DFT results

orthorhombic GaAlNSb (#25) | DFT (PBE) | density of states at the Fermi level 0.333 states/eV per atom | mean Fermi velocity 7.508 10⁵ m/s
W (Fm-3m) | TPSS | density of states at the Fermi level 1.404 states/eV per atom
tetragonal SrCaNb₂O₆ (#123) | DFT (PBE) | density of states at the Fermi level 0.265 states/eV per atom
TiSnS₂Se₂, two-dimensional (2D) nanosheet, under an in-plane biaxial strain of +3% | DFT (PBE) | density of states at the Fermi level 0.212 states/eV per atom | energy relative to the unstrained cell 13.57 meV/atom | mean in-plane stress, positive in tension 1.784 N/m
orthorhombic W₂AlNi (#25), at 8 GPa | DFT (PBEsol) | density of states at the Fermi level 0.964 states/eV per atom | mean Fermi velocity 2.655 10⁵ m/s
orthorhombic CoPtPdZn (#25) | DFT (PBEsol) | density of states at the Fermi level 0.959 states/eV per atom | mean Fermi velocity 2.520 10⁵ m/s | spin polarisation near the Fermi level -72.46 % | largest spin moment on one atom 1.946 μB
WTiO4 (Cmmm), -1% biaxial strain in the (010) plane | revPBE | density of states at the Fermi level 0.620 states/eV per atom | mean in-plane stress, positive in tension -6.130 GPa
monoclinic PdNi₃Ge₄ (#6), at 10 GPa | DFT (PBEsol) | density of states at the Fermi level 0.248 states/eV per atom
L12 FePd₃ | DFT (r2SCAN) | density of states at the Fermi level 0.487 states/eV per atom | mean Fermi velocity 4.137 10⁵ m/s | spin polarisation near the Fermi level -44.63 % | largest spin moment on one atom 3.568 μB [observed: ordered moment 2.86 μB (for Fe, ordered alloy, neutron diffraction)]
1T-PtSe₂ (#164) | r2SCAN+rVV10 | density of states at the Fermi level 0.210 states/eV per atom | mean Fermi velocity 3.967 10⁵ m/s
TiCoCu2 (P4mm), +1.5% biaxial strain in the (001) plane, other dimensions held | DFT (LDA) | density of states at the Fermi level 0.482 states/eV per atom | mean Fermi velocity 3.413 10⁵ m/s
TiNb (Pmmn) | LDA (VWN) | density of states at the Fermi level 1.049 states/eV per atom
CaZrSi2 (Amm2), +1% biaxial strain in the (001) plane | DFT (PBEsol) | density of states at the Fermi level 0.482 states/eV per atom | mean Fermi velocity 4.048 10⁵ m/s | energy relative to the unstrained cell 2.873 meV/atom | mean in-plane stress, positive in tension 2.287 GPa
orthorhombic CoFe (#35), ε_biax = +4.5% in the (010) plane | DFT (r2SCAN) | density of states at the Fermi level 0.671 states/eV per atom | spin polarisation near the Fermi level -57.71 % | largest spin moment on one atom 2.832 μB [observed: unstrained CoFe (Pm-3m): ordered moment 2.9 μB (for Fe, ordered alloy, neutron diffraction and magnetometer)]
SnSSe (P63mc), on the lattice of WSSe | DFT (LDA) | density of states at the Fermi level 0.558 states/eV per atom
cubic PdNiSi (#216) | vdW-DF-cx | density of states at the Fermi level 0.582 states/eV per atom | mean Fermi velocity 6.929 10⁵ m/s